DFT results

PET-OMat-S (machine-learned potential) run on TaSi2 in Pnma finished: formation energy from the elements = -0.39 eV per atom; vs experiment: TaSi2 (hexagonal, P6222): formation enthalpy = -28.5 kcal/mol, or -0.412 eV/atom (298 K)
WC run on Rh2CoSb in I4/mmm finished: formation energy from the elements = -0.18 eV per atom
r2SCAN+D3(BJ) run on Ti2SnSe6 in P-31m finished: formation energy from the elements = -0.95 eV per atom
PET-OMAD-S (machine-learned potential) run on Cd2Mg8Se3STe6 in Pm finished: formation energy from the elements = -0.88 eV per atom
rVV10 run on C7H7ClN2O in P-1 finished: formation energy from the elements = -0.29 eV per atom
HSE06 run on Cd4Te2SSe in Cm (remark: doubtful: it includes the strain energy of another functional's geometry) finished: formation energy from the elements = -0.63 eV per atom
MACE-MPA-0 (machine-learned potential) run on Pb2Cd2STe3 in C2/m finished: formation energy from the elements = -0.36 eV per atom
HSE06 run on Fr3HF2 in P-3m1 finished: formation energy from the elements = -1.76 eV per atom